First-principles data

crystal  space group  case  theory  result
Al2 Ga3 Y1  P$\bar{3}$m1  -  MACE-MPA-0 (machine-learned potential)  arithmetic mean of the Voigt and Reuss shear moduli 22.93 GPa; E$_{VRH}$ 62.31 GPa; second-order elastic constant C$_{11}$ 113.0 GPa; second-order elastic constant C$_{12}$ 71.29 GPa; second-order elastic constant C$_{13}$ 50.86 GPa; second-order elastic constant C$_{33}$ 96.56 GPa
Lu1 Y4  I4/m  at the lattice parameters of LaY$_4$  PBEsol  phonon-induced electrical resistivity parallel to the basal plane at 300 K 50.39 μΩ cm; phonon contribution to the c-axis resistivity at 300 K 40.07 μΩ cm; λ 0.525; electronic MFP λ$_e$ (T = 300 K) 2.759 nm